SiO₂ (silica), O recoil, α-quartz structure, PKA coordinated by 2 Si, 180-atom supercell, T = 0 K, recoil direction ~3° from [0001] and 68° from the direction to a bonded neighbor, impact parameter 1.2 Å to the O atom 3.0 Å ahead, single trajectory at a PKA energy of 14.3 eV
functional: r²SCAN molecular dynamics
time of the highest potential energy: 41.5 fs
distance of the struck atom from its site (at the highest potential energy): 2.56 Å
closest O-O approach in the cell: 1.33 Å
closest O-Si approach in the cell: 1.50 Å
closest Si-Si approach in the cell: 2.28 Å

amorphous Si₂N₂O with surface coverages of 1.7 nm⁻² for NH₂, 3.4 nm⁻² for OH and 3.4 nm⁻² for NH, reaction O-H* + PCl3 → O-PCl2* + HCl, 1.18 nm² slab cell, gas phase at 10 Pa
functional: transition-state theory on rev-vdW-DF2//r²SCAN+rVV10
remark: this method missed its lab check on sticking probabilities; its edge-sharing tetrahedra may be unusually reactive; one patch of a glass that a learned potential made; the adsorbed by-product has given its proton to another atom; the slab has a lower form; with estimated vibrations
log10 of the net rate per site in s⁻¹, ignoring competing reactions (150 °C): -7.2
log10 of the net rate per site in s⁻¹, ignoring competing reactions (250 °C): -6.1
log10 of the net rate per site in s⁻¹, ignoring competing reactions (350 °C): -5.2
log10 of the net rate per site in s⁻¹, ignoring competing reactions (450 °C): -4.7

amorphous Al2O3 with 7.2 OH per nm², reaction Mo(CO)6 → Mo(CO)5* + CO at a full inhibitor layer of benzotriazole (bound by benzotriazole + OH* → C6H4N3* + H2O; 3.6 per nm²), 1.11 nm² cell, gas at 10 Pa
functional: transition-state theory on ωB97M-V//r²SCAN+rVV10
remark: not checked against measurements; from a constrained structure, not a true saddle; one patch of a glass that a learned potential made; the slab has a lower form; with estimated vibrations
log10 of the rate constant of the reaction from the adsorbed state in s⁻¹ (250 °C): -43.6

pair of neutral S and Co atoms in vacuum, collision: head-on, energy: CM frame, electronic state: lowest found
functional: scalar-relativistic r²SCAN
remark: not checked against measurements
distance of closest approach (at 300 eV): 0.684 Å
distance of closest approach (at 1000 eV): 0.4702 Å
distance of closest approach (at 3000 eV): 0.3152 Å

aqueous half-reaction [MoO2F2(OH)(H2O)]⁻ + H⁺ + e⁻ ⇌ [MoOF2(OH)2]⁻ + H2O
functional: r²SCAN-D4/SMD//B3LYP-D4 with 12 explicit outer waters
remark: the method's mean absolute error on like measurements is 0.30 V
standard reduction potential vs SHE: -0.07 V

Ta(NMe2)5 adsorbed on hydroxylated anatase TiO2(001), with 4.7 terminal OH per nm², coverage 0.78 × 10¹⁴ cm⁻², molecular state
functional: rev-vdW-DF2//r²SCAN+rVV10
remark: not checked against measurements; the gap nearly closes, so it's sensitive to the cell and method; the real surface's reconstruction is left out; at best metastable, as a reacted form is lower in r2SCAN+rVV10
adsorption energy (negative if bound): -0.74 eV

TiSi₂ (titanium disilicide) (Fddd), interstitial S (Sᵢ), S_Si plus the kicked-out Si atom, p_H₂S = p_H₂ = 1 bar, competing compounds not considered
functional: r²SCAN
remark: not checked against measurements
log10 of the solubility in S atoms per host atom (100 °C): -35.2
log10 of the solubility in S atoms per host atom (400 °C): -20.6
log10 of the solubility in S atoms per host atom (800 °C): -13.7

wurtzite Ga₀.₇₅Sc₀.₂₅N alloyed with Lu at 2.08% of the cation sites, 0 GPa, Ga₃₅Sc₁₂LuN₄₈ quasirandom supercell, single configuration, one polar domain
functional: HSE06
remark: not checked against measurements
elastic constant C11: 301 GPa
elastic constant C12: 137 GPa
elastic constant C13: 118 GPa
elastic constant C33: 264 GPa
elastic constant C44: 83 GPa